First-principles data

1. ScSi0.233Ga0.767 (Cmcm), random alloy: r2SCAN average volume per atom 19.5 Å³ per atom
2. Sr-Pd-Zn compound Sr2PdZn (#160): r²SCAN+rVV10 average volume per atom 32.7 Å³ per atom
3. orthorhombic LaLuO3: r2SCAN average volume per atom 14.6 Å³ per atom
4. Cu3AsS1.5Se2.5 (#121), random-alloy phase: r2SCAN average volume per atom 20.1 Å³ per atom
5. Mg8ZnN6 (magnesium zinc nitride) (#193): r2SCAN average volume per atom 12.4 Å³ per atom
6. Al2Ti5N3 (aluminum titanium nitride) (#166): r2SCAN average volume per atom 12.3 Å³ per atom
7. SrZnSbO (#156): r²SCAN+rVV10 average volume per atom 23.0 Å³ per atom
8. Zn0.062Ni0.938O (#225), random-alloy phase: r²SCAN+U average volume per atom 9.2 Å³ per atom
9. Cr0.367Ge0.633Te (#160), random-alloy phase: r²SCAN+rVV10 average volume per atom 24.9 Å³ per atom
10. IrI2Cl (C2/m): r²SCAN+rVV10 average volume per atom 29.9 Å³ per atom
11. Cd0.864Ge0.136Se (P63mc), random alloy: r²SCAN+rVV10 average volume per atom 28.3 Å³ per atom
12. Pd1.5Fe0.5MnAl (#139), random-alloy phase: r2SCAN average volume per atom 14.1 Å³ per atom
13. AgMg2InS4 (silver magnesium indium sulfide) (#121): r2SCAN average volume per atom 23.6 Å³ per atom
14. Hf0.75Ti0.25 (#194), random-alloy phase: r2SCAN average volume per atom 21.1 Å³ per atom
15. Cu2NbSe4 (P-42m): r²SCAN+rVV10 average volume per atom 23.9 Å³ per atom
16. Ba-Ir compound Ba2Ir (#12): r²SCAN+rVV10 average volume per atom 39.8 Å³ per atom